amorphous SiO₂ with 4.1×10¹⁴ OH/cm², reaction [C2H3O2]* + Ru(dmbd)(CO)3 → [C2H3O2]Ru(dmbd)(CO)2* + CO (Ru(dmbd)(CO)3 = tricarbonyl(2,3-dimethylbutadiene)ruthenium) at a full inhibitor layer of acetic acid (bound by AcOH + OH* → C2H3O2* + H2O; 3.4 per nm²), less one molecule per cell,, slab cell with a surface area of 1.45 nm² by r²SCAN+rVV10 (remark: an unconfirmed saddle; one patch of a glass that a learned potential made; the slab has a lower form) → Bader charge of the reacting O atom at the transition state -1.24 e, Bader charge of the reacting Ru atom at the transition state 0.89 e, Bader charge of the reacting C atom at the transition state 1.08 e